Crystal & Symmetry & System & lab value & Theory & Remark & Result \\
\hline
tetragonal PtS & - & -0.8% biaxial strain in the (110) plane & unstrained PtS (P42/mmc): optical gap = 0.8 eV (300 K, direct) & r²SCAN & - & calculated band gap 0.8 eV \\
LaLu$_3$O$_6$ & R3, rhombohedral & - & - & LDA & doubtful: it includes the strain energy of another functional's geometry & formation energy from the elements -3.8 eV atom⁻¹ \\
MgCdZn$_2$S$_4$ & R3m, rhombohedral & -3.6% uniaxial strain along [11-20], other dimensions held & - & GGA-PBEsol & - & lowest zone-centre optic mode frequency (negative when imaginary) 37.11 cm^-1; average ε$_∞$ 5.655; mean long-wavelength refractive index 2.378 \\
TiMo$_2$ & Fmmm, orthorhombic & - & - & PET-OMAD-S (machine-learned potential) & - & Hill-averaged shear modulus G$_H$ 60.04 GPa; polycrystalline Young's modulus (Hill) 163.3 GPa; Poisson's ratio ν$_H$ in the Hill approximation 0.360; polycrystalline longitudinal sound velocity 5.642 km/s; transverse sound velocity v$_t$ of the polycrystalline aggregate 2.637 km/s; Debye temperature derived from elastic moduli 355.5 K \\